Formula & Space group & Case & Method & Remark & Result \\
\hline
Rb₃WO₃F₃ & R3, No. 146 & point defect N_O, 1 in 9 & PBE0 & doubtful & calculated max. energy gap near E_F 2.898 eV \\
CsAgS3 & C2/c & - & rev-vdW-DF2 & - & calculated max. energy gap near E_F 1.267 eV; calculated occupied-unoccupied gap 1.267 eV \\
SrLa₄Ag₅ intermetallic & - & (110) film, about 8 Å thick & BEEF-vdW & - & electronic density of states near the Fermi level (within about 0.2 eV) 1.197 states/eV per atom \\
Sc₂HfCu intermetallic & P4/mmm, No. 123 & (110) surface plane, 4.4 Å film & hybrid DFT (HSE06) & - & WF 3.02 eV \\